Simulation summary

Neutral H in an interstitial position (Hᵢ) in cubic W₄SrO₁₂ (Im-3m) (34-atom supercell) was studied in optB88-vdW (remark: doubtful: the cell's symmetry or starting geometry may have kept it from a lower structure), where its DOS within ~0.4 eV of EF equals 0.209 states/eV per atom.
Ru substituting for In in CsCl-type RhIn (Pm-3m) (1 in 16) was studied in GGA-PBEsol (remark: doubtful), where its DOS within ~0.4 eV of EF equals 0.597 states/eV per atom, its total magnetic moment per cell equals 2.562 Bohr magnetons and its maximum site-projected spin moment equals 1.660 Bohr magnetons.
Cu replacing Ni (CuNi) in rhombohedral Al₃NiTa₂ (R-3m) (1 out of 4) was studied in WC, where its DOS within ~0.4 eV of EF equals 0.501 states/eV per atom.
A neutral Bi monovacancy (VBi) (site 3 of 3) in monoclinic Bi₂Sc₃Se (C2/m) (36-atom supercell) was studied in GGA-PBEsol, where its DOS within ~0.4 eV of EF equals 0.525 states/eV per atom.
K substituting for Sr in BaSrZnAl (R3m) (1 in 7) was studied in optB88-vdW, where its DOS within ~0.4 eV of EF equals 0.971 states/eV per atom.
A neutral Ge monovacancy (VGe) (site 4 of 5) in monoclinic Ge₉C (Cm) (30-atom supercell) was studied in r²SCAN, where its DOS within ~0.4 eV of EF equals 0.208 states/eV per atom.
Within HISS, Ni substituting for Rh (11-fold site) in SrRh6Sb3As (P-6m2) (1 in 18) is found to have a DOS within ~0.4 eV of EF of 0.321 states/eV per atom.
Neutral antisite Nb on the Hf sublattice (NbHf) in orthorhombic NbTiHf₂Si₈ (C222) (36-atom supercell) was studied in GGA-PBEsol, where its DOS within ~0.4 eV of EF equals 0.254 states/eV per atom.
Within rVV10, S replacing Te (S_Te) in tetragonal V₂Te (P4/nmm) (1 out of 8) is found to have a DOS within ~0.4 eV of EF of 0.871 states/eV per atom.
Neutral Li in an interstitial position (Liᵢ) in hexagonal AmCl₃ (P6₃/m) (24-atom supercell) was studied in HSE06 (remark: doubtful), where its DOS within ~0.4 eV of EF equals 0.288 states/eV per atom and its spin polarization near the Fermi level equals 100 %.
Within GGA-PBEsol, Zn substituting for Co in Heusler Co2MnGa (Fm-3m) (1 in 16) is found to have a DOS within ~0.4 eV of EF of 0.662 states/eV per atom, a spin polarization near the Fermi level of 45.50 %, a total magnetic moment per cell of 33.3 Bohr magnetons and a maximum site-projected spin moment of 2.697 Bohr magnetons.
Within GGA-PBEsol, Al replacing Si (AlSi) (site 3 of 8) in monoclinic Si₈CGe₇ (Pm) (1 out of 16) is found to have a DOS within ~0.4 eV of EF of 0.154 states/eV per atom.